Simulation summary

- aqueous [TiCl(OH)2(H2O)3], octahedral, doublet: B3LYP-D4/C-PCM with 12 explicit outer waters average bond distance r(Ti–Cl) 2.890 Å, ⟨r(Ti–O$_{OH}$)⟩ 1.917 Å, d$_{avg}$(Ti–OH₂) 2.165 Å, H-bond count with outer waters (solute as donor) 8, number of hydrogen bonds accepted from outer-sphere water molecules 6